Computed values

According to vdW-DF3-opt2, Cr6IrRh [#200] (remark: doubtful: it includes the strain energy of another functional's geometry) has an E_mix (ref. Cr3Ir and Cr3Rh, both Pm-3n) of -0.736 meV/atom.